{"compound": "Ru (ruthenium)", "space_group": "P6_3/mmc, no. 194", "system": "exchange of a solute Zr atom with a neighboring Ru vacancy, migration path of 2.7 Å, initial-to-final site vector (1, 1, 0) in crystal coordinates", "method": "RPBE + a wind-force scattering model", "remark": "the same calculation in r2SCAN missed its lab check; its sign is often wrong in transition metals", "K (= Z*w·ρ, j ∥ jump direction, negative along the electron flow) [μΩ-cm]": 57}
{"compound": "planar-constrained hexagonal h-AlN with 16.7% of the cations replaced by In", "system": "on a wurtzite-phase (0001) template at +2% epitaxial strain, single quasirandom Al40In8N48 supercell", "method": "r²SCAN+rVV10", "mean net Bader charge of Al [e]": 2.52, "mean net Bader charge of In [e]": 1.65, "mean net Bader charge of N [e]": -2.37}
{"compound": "CH3F* decomposition to CH3* + F* on the Si termination of C49-TiSi2(021) in the a < c < b cell setting", "method": "RPBE//rev-vdW-DF2", "activation energy (Ea) relative to the adsorbed reactant state [eV]": 1.01, "apparent activation barrier, referenced to the gas-phase reactant [eV]": 1.05}
{"compound": "cyclo-CH2CH2CH2CH2CH2CH2CHCH adsorbed on Ir(111)", "method": "optB88-vdW//rev-vdW-DF2", "remark": "the same calculation in rev-vdW-DF2 missed its lab check", "adsorption energy (negative values indicate binding) [eV]": -1.69, "formation energy relative to CH4(g) and H2(g) [eV]": 5.14}
{"compound": "a-InGaZnO4 (cooling rate 270 K/ps)", "system": "In atom (bonded to 5 O at 2.07 to 2.32 Å), non-defective cell, melt-quench realization 6", "method": "HSE06 on r²SCAN geometries", "remark": "such values missed their lab check, which had only other elements; a learned potential made the glass", "¹¹⁵In NMR quadrupolar coupling parameter C_Q [MHz]": -297}
{"compound": "the aqueous conversion of [Zr(HPO4)(OH)2(H2O)3] (pentagonal bipyramidal, singlet, ligand bound by 2 phosphoryl O, protonated at phosphoryl O) to [Zr(HPO4)(OH)2(H2O)3] (octahedral, singlet, ligand bound by 1 phosphoryl O, protonated at phosphoryl O)", "system": "ligand, in any protonation state: phosphate", "method": "ωB97M-V/SMD//B3LYP-D4 with no outer waters", "remark": "not checked against measurements", "standard-state Gibbs free energy change (25 °C) [kJ mol⁻¹]": 9.8}
{"compound": "methylated a-SiO2 representing SiOCH, with surface densities of 2.8 nm⁻² for Si-CH3 and 1.4 nm⁻² for OH", "system": "reaction CH3O3S* + H2 → MeSO3H + H* at a full inhibitor layer of methanesulfonic acid (bound by MeSO3H + OH* → CH3SO3* + H2O; 0.7 per nm²), 10 Pa gas pressure, 1.45 nm² cell", "method": "transition-state theory on HSE06-D3(BJ)//r²SCAN+rVV10", "remark": "r2SCAN+rVV10 missed its lab check on layers' densities and losses; one patch of a glass that a learned potential made; the slab may have a lower form", "Ea(from adsorbed state, 250 °C) in the Arrhenius rate law [eV]": 1.76, "log10 k_fwd (k_fwd in s⁻¹, adsorbed reactant) at 250 °C": -8.1, "log10 of the back-reaction rate constant in s⁻¹ at 250 °C": 2.5, "activation energy from the local Arrhenius slope for gaseous product desorption at 250 °C [eV]": 0.49, "log10 k in s⁻¹ for the product desorption step at 250 °C": 11.5, "lg of the reactive collision probability at the surface at 250 °C": -19.8}
{"compound": "process HCl + Ge(OH)4 → H2O + GeCl(OH)3 in the aqueous phase", "system": "un-ionized molecules at 1 M in pure water, without explicit solvation", "method": "ωB97M-V/C-PCM//B3LYP-D4", "remark": "checked against only a few measurements", "free-energy change ΔG from reactants to products at 25 °C [kJ mol⁻¹]": -21.9}
{"compound": "glassy In2O3", "system": "O atom (bonded to 3 In; 2.75 Å from the defect) at an O vacancy holding one H (charge -1; as H on metal; the missing O was bonded to 3 In; nearest metals In at 1.4 Å, In at 1.9 Å, In at 2.3 Å, In at 3.1 Å and In at 3.8 Å)", "method": "r²SCAN", "remark": "such values missed their lab check; a learned potential made the glass; metals trap two of the electrons, and in HSE06 such forms are almost never as stable as charge +1", "C_Q(¹⁷O) [MHz]": 4.27, "electric field gradient asymmetry parameter": 0.37}
{"compound": "In_Te defect in a free-standing 2H-MoTe2 monolayer", "method": "HSE", "remark": "such values missed their lab check", "charge-state transition level (0/+1) referenced to the VBM [eV]": 0.13, "donor ionization energy (0/+1) [eV]": 1.44, "ε(+1/0) − E_vac [eV]": -5.09, "acceptor ionization energy (−1/0) [eV]": 1.01, "charge-state transition level (−1/0) under the CBM [eV]": 0.56, "ε(0/-1) − E_vac [eV]": -4.21}
{"compound": "β-Si3N4(0001) functionalized with NH2 at 6.0/nm² and NH at 6.0/nm²", "system": "band of the rock of CH3 bonded to N (mixed with the antisymmetric N-C stretch of CH3 bonded to N; the 2nd highest in wavenumber of 4 such; 3 modes per cell) at the reacting site after the step N-H* + HfCp(NMe2)3 → N-Hf(C5H5)(NMe2)2* + HNMe2, slab model with a cell area of 1.5 nm²", "method": "r²SCAN+rVV10", "remark": "such values missed their lab check in r2SCAN+rVV10; the product may have lower forms", "harmonic wavenumber of the lowest mode in the band [1/cm]": 1148, "harmonic wavenumber of the highest mode in the band [1/cm]": 1157}
{"compound": "atomic H adsorbed on Si-terminated tetragonal MoSi2(112) precovered with 4.0 N(CH3)2 per nm²", "system": "periodic surface cell of 1.24 square nanometres", "method": "rev-vdW-DF2", "remark": "this method missed its lab check on clean surfaces", "formation energy referenced to gas-phase H2 [eV]": -0.35, "weakening of adsorption relative to the clean surface (positive if weaker) [eV]": 0.17}